Calculated properties

Task: estimate the r²SCAN-D4/SMD//B3LYP-D4 result for the aqueous reaction with reactants H2O and Ti(OH)3(NHTiF3) and products Ti(OH)3(NH2) and TiF3(OH) (solutes in molecular (undissociated) form, 1 M in pure water, implicit solvation only) (remark: checked against only a few measurements).
Answer: change in Gibbs energy on reaction at 25 °C -84.1 kJ/mol

Q: What does ωB97M-V/SMD//B3LYP-D4 give for the aqueous cleavage of the B-N bond of B(NH2)2-NHB(NH2)2 (a cluster model of boron nitride) by F⁻ (3 further explicit waters, etchant at 1 mol/L, associative path) (remark: this method missed its lab check)?
A: The ΔEel(separated reactants → product complex) is -28.4 kJ/mol.

Task: estimate the rev-vdW-DF2 result for Si3H8* → SiH3SiH2SiH2* + H* on Cl-precovered, Si-terminated Mo3Si(110) (8.9 Cl/nm²) (A = 1.35 nm²) (remark: this method missed its lab check on clean surfaces' barriers; the barrier may be too high, as the path starts above the reactants' lowest state; the saddle has no imaginary mode on a rigid slab; the layer rearranges into a higher form than its reference, and a lower one may exist; the barrier may be too low, as DFT didn't follow the whole path).
Answer: activation energy from the adsorbed reactant 1.54 eV and Ea,app (from the gas-phase reactant) 1.16 eV

Task: estimate the r2SCAN meta-GGA result for B diffusion in bulk fcc Ir (remark: this method missed its lab check).
Answer: Q (formation + migration) 2.40 eV

Task: estimate the HISS result for a hydrogen interstitial in 2H-WS2 (P63/mmc, #194) (total magnetization (μB): 0 for q = +1, 1 for q = 0, metastable minimum for q = +1) (remark: one vibration describes it poorly; from an extrapolated curve; such values missed their lab check).
Answer: Huang–Rhys factor on the q = 0 potential energy surface, starting from the q = +1 structure 12

Task: estimate the PBEsol on HSE06 geometries result for an oxygen atom occupying a phosphorus lattice site paired with an oxygen atom occupying a phosphorus lattice site in zincblende InP (charge state +1, total spin 1/2, point group approx. Cs) (remark: this charge is never the stable one).
Answer: N↑ − N↓ summed over all In atoms 0.43 electrons, N↑ − N↓ summed over all O atoms 0.14 electrons and N↑ − N↓ summed over all P atoms 0.43 electrons

Q: What does r²SCAN+rVV10 give for a gain peak (mostly the O-H stretch of OH bonded to Ir and Si) in the infrared difference spectrum (after less before, reacting groups only, field normal to the surface, 20 cm-1 line width) of the step O-H* + Ir(EtCp)(cod) → O-Ir(cod)* + EtCpH (cod = 1,5-cyclooctadiene) on (101) surface of α-cristobalite SiO2 with 4.9 Q³ silanols/nm² (simulation cell of 1.6 nm²) (remark: such values missed their lab check in r2SCAN+rVV10; the product may have lower forms)?
A: The vibrational frequency in the harmonic approximation is 3739 cm-1.

Q: What does r²SCAN with half a core hole give for an O atom (neighbours Zn at 1.93 Å (which has 4 O), Zn at 2.02 Å (4 O), Zn at 2.04 Å (4 O), Ga at 2.11 Å (5 O)) in non-crystalline Ga-Zn oxide of metal composition Ga:Zn = 1:2 (defect-free, quenched sample 7, rearranged to a lower-energy structure, broadened by 1 eV, energy axis aligned to the experimental ZnO peak) (remark: such values missed their lab check; a learned potential made the glass)?
A: The oxygen K-edge XAS onset (0.25 Mb cross-section threshold) is 531.41 eV, the O K-edge absorption centroid position in the 528–548 eV window is 538.96 eV, the O K-edge XAS peak position (1st of 4 peaks) is 533.4 eV, the photon energy of O K-edge absorption peak 2 of 4 is 536.5 eV, the oxygen K-edge NEXAFS peak position (3rd peak out of 4) is 539.4 eV and the O K-edge NEXAFS peak position (4th of 4) is 541.7 eV.

Task: estimate the r²SCAN+rVV10 result for tetragonal (P42/nmc) ZrO2 with Ga on 3.12% of the cation sites and V on 3.12% of the cation sites (stress-free, one quasi-random Zr30GaVO64 cell) (remark: not checked against measurements).
Answer: shortest edge length of the pseudo-cubic unit cell 5.073 Å, intermediate pseudocubic lattice constant 5.078 Å and pseudocubic long-axis length 5.201 Å

Task: estimate the rev-vdW-DF2 result for a 4-atom Fe cluster on the bare GaN(10-10) surface (lowest-energy isomer identified, without surface reaction) (remark: the same calculation in r2SCAN+rVV10 missed its lab check; rests on an intact structure that is metastable against reacting with the surface; the flat form isn't level).
Answer: ΔE per atom relative to bulk metal 1.49 eV, Eb = (E_slab + n E_atom − E_cluster/slab)/n 3.54 eV and ΔE of fission into supported clusters of size 2 and 2 0.73 eV

Q: What does G0W0@ωB97X-D3(BJ)//ωB97X-D3(BJ) give for gaseous SbCl3(OMe2) (name: trichloro(dimethyl ether)antimony) (remark: not checked against measurements)?
A: The negative of the energy of occupied level 2 relative to vacuum, counted from the highest, degenerate levels grouped is 11.2 eV, the negative of the energy of occupied level 3 relative to vacuum, counted from the highest, degenerate levels grouped is 11.2 eV, the negative of the energy of occupied level 4 relative to vacuum, counted from the highest, degenerate levels grouped is 11.5 eV, the negative of the energy of occupied level 5 relative to vacuum, counted from the highest, degenerate levels grouped is 12.0 eV, the negative of the energy of occupied level 6 relative to vacuum, counted from the highest, degenerate levels grouped is 12.5 eV and the negative of the energy of occupied level 7 relative to vacuum, counted from the highest, degenerate levels grouped is 13.1 eV.

Q: What does r²SCAN+rVV10//rev-vdW-DF2 give for dissociation of adsorbed O2 into 2 O adatoms on the Al-terminated NiAl(100) surface (remark: the same calculation in rev-vdW-DF2 missed its lab check; the path may rise further; it probably has a faster way to split; only an estimate, as no saddle converged)?
A: The activation energy from the adsorbed reactant is 0.01 eV and the Ea,app (from the gas-phase reactant) is -3.91 eV.

Q: What does RPBE on r²SCAN geometries give for Ni migration by the vacancy mechanism in Ta2AlC (P63/mmc) (on Al's site, paired with a vacancy of Al) (remark: the same calculation in r2SCAN missed its lab check; a lower path may be missing)?
A: The Ea for diffusion at constant cv is 0.77 eV.

Q: What does r2SCAN meta-GGA give for O_i in the interface region of Al2O3 on Ga-terminated GaAs(001) (2.4 Å into the GaAs from interface 2, the lower cation-terminated (001) face of GaAs against Al2O3, bonded to 1 As + 1 Ga at charge 0, bonded to 4 Ga at charge -2) (remark: one site in one model; a metastable level in HSE06; its depth differs with its charge; the same calculation in HSE06 missed its lab check)?
A: The thermodynamic charge transition level ε(-1/-2) referenced to the GaAs valence band maximum is 0.03 eV.

Q: What does r²SCAN+rVV10 give for a t-HfO2 (101) slab in vacuum (P42/nmc, 8 cation layers) (hkl in the 3.6 × 3.6 × 5.2 Å cell setting, 4 H2O/45 Å² adsorbed on each face) (remark: not checked against measurements; it may have no barrier to the lower form; sensitive to the arrangement of H; only metastable; the k-mesh can miss a band edge)?
A: The ionization energy averaged over both surfaces is 5.74 eV, the electron affinity referenced to the mean vacuum level of the two surfaces is 1.03 eV and the calculated Eg (counting any surface states) is 4.70 eV.

Task: estimate the RPBE result for cubic Ni (Fm-3m, #225) ((111)[-1-12] shear loading, all other σij = 0).
Answer: shear component of the Cauchy stress at an imposed shear strain of 1.4% 1.01 GPa, shear component of the Cauchy stress at an imposed shear strain of 3.5% 2.63 GPa, shear component of the Cauchy stress at an imposed shear strain of 7% 5.49 GPa, shear component of the Cauchy stress at an imposed shear strain of 10.5% 8.35 GPa and shear component of the Cauchy stress at an imposed shear strain of 14% 10.9 GPa

Task: estimate the HSE06 hybrid DFT result for a tungsten atom occupying a zinc lattice site in sphalerite (ZnS).
Answer: ZPL of the conduction-band-to-defect transition (initial charge state +2) 1.86 eV, reorganisation energy λ for electron capture by a centre of charge +2 0.28 eV, average vibrational quantum for electron capture by a centre of charge +2 31 meV, lower limit of the Huang-Rhys parameter for electron capture at q = +2 9.2, classical nonradiative multiphonon (NMP) barrier for electron capture in charge state +2 2.23 eV and PL band maximum ħω_max for radiative capture of a CBM electron in charge state +2 1.58 eV

Task: estimate the DD-r²SCAN result for an antimony atom occupying a nitrogen lattice site in 2H-AlN (total magnetization (μB): 1 for q = +5, 0 for q = +4, metastable minimum for q = +4) (remark: one charge is never the lowest (negative U); the spin is unsure; an unsure charge correction).
Answer: transition level (5+/4+) above Ev 1.27 eV and transition level (5+/4+) below Ec 5.37 eV

Task: estimate the r2SCAN meta-GGA result for a silicon atom occupying an yttrium lattice site paired with a calcium atom occupying an yttrium lattice site in C-type Y2O3 (charge 0, C1 symmetry, local vibrational mode: the 4th highest of 4, mainly a stretch of O-Si) (remark: its lab check passed, but had no case like this).
Answer: ²⁸Si→³⁰Si isotope shift of the harmonic frequency for the defect's Si atom -3.2 cm-1 and Δω_harm (¹⁶O → ¹⁸O at an O site 1.69 Å from the defect Si) -18.9 cm-1

Task: estimate the PW6B95-D3(BJ)//ωB97X-D3(BJ) result for the gas-phase ligand-exchange reaction WBr5 + SiCl4 → WBr4Cl + SiBrCl3 (remark: not checked against measurements; strong spin-orbit coupling is left out).
Answer: activation enthalpy ΔH‡ at 298 K for the doublet pathway from isolated reactants 75.6 kJ/mol

Q: What does TASK give for interstitial carbon close to the interface of SiO2 with the (1-100) face of 4H-SiC (1.2 Å into amorphous SiO2 from interface 2, bonded to 1 C + 3 Si at charge +2 and to 4 Si at charge -2) (remark: one site in one model; one charge is only metastable; includes a wider rearrangement of the stack; its rebonding leaves an atom further out short of a bond; the defect moves or rebonds away from this site; its depth differs with its charge; the same calculation in HSE06 missed its lab check)?
A: The +2/+1 trap level above the valence band edge of 4H-SiC is -0.39 eV.

Q: What does r²SCAN ΔSCF on r²SCAN+rVV10 geometries give for a surface Ta atom (bonded to 10 Ta, and to O of the adsorbate; level with the adsorbate-free surface's top heavy atom; one of 2 alike) beside intact adsorbed acetic acid on Ta(110) (clean surface) (θ = 0.81 nm⁻²) (remark: at best metastable, as a reacted form is lower)?
A: The Ta 4f7/2 core-level binding energy (CLBE, Fermi-level reference, aligned to one measured peak) is 22.25 eV, the Ta 4f7/2 binding energy shift relative to the substrate peak is 0.68 eV, the initial-state contribution to the Ta 4f7/2 core-level shift relative to the substrate peak is 0.80 eV and the final-state contribution to the Ta 4f7/2 core-level shift relative to the substrate peak is -0.12 eV.

Q: What does PBEsol on HSE06 geometries give for a chromium atom occupying a gallium lattice site in zincblende GaAs (charge 0, spin 3/2, about C3v symmetry, nucleus: Ga with 4 As at 2.44 to 2.46 Å, 3.97 Å from the atom with the most spin, mean of 3 alike) (remark: the isotropic part lacks core polarization)?
A: The ⁶⁹Ga isotropic hyperfine coupling is 21.5 MHz and the Ga-69 dipolar hyperfine constant A_dip (A∥ = A_iso + 2A_dip) is -0.16 MHz.

Q: What does PBE0-D3(BJ)//ωB97X-D3(BJ) give for the oxidative addition reaction RhCl3 + PH3 → RhH(PH2)Cl3 in the gas phase (remark: the same calculation in ωB97M-V missed its lab check on activation energies; the saddle lies below the product; a ground state's spin is unsure; spin-contaminated; a lower saddle may exist)?
A: The 298 K activation enthalpy for the singlet channel measured from the separated-reactant asymptote is -43.2 kJ/mol.